Computed values

| Compound | Symmetry | Functional | Assured hole complexity factor calculated with the HSE06 hybrid functional | Assured hole density-of-states effective mass (HSE06) [mₑ] | HSE06 conduction-band complexity factor | HSE06 electron effective mass along the lightest direction [mₑ] | Effective mass m* of electrons along the axis of largest mass from the HSE06 hybrid functional [mₑ] | Smallest HSE06-calculated vertical energy difference between the electron band and the next band near the CB edge [eV] |
|---|---|---|---|---|---|---|---|---|
| LiCdInP2 | P-4m2 | DFT-HSE06 | 1.7 | 0.58 | 0.9 | 0.10 | 0.11 | 0.67 |
| SrCaZnP2 | Cmc21 | DFT-HSE06 | 1.7 | 0.60 | 3.7 | 0.37 | 6.38 | 1.09 |